Calculated properties

Mg6CoSn2 (P-62m), Cu substituting for Mg (13-fold site), 1 in 18 / HSE03 / electronic density of states near the Fermi level (within about 0.4 eV) 0.307 states/eV per atom